hexagonal Al3Mn2Y (P6/mmm, No. 191); PET-OMat-S (machine-learned potential); volume 17.3 Å³ per atom
cubic Fe3Mn (Pm-3m, No. 221), +0.5% biaxial strain in the (001) plane; PBE (remark: doubtful); volume 10.5 Å³ per atom
rhombohedral Zn6CdSe2Te5 (R3m, No. 160); LDA; volume 26.6 Å³ per atom
rhombohedral Ga2SbF (R-3m, No. 166); PBE; volume 19.2 Å³ per atom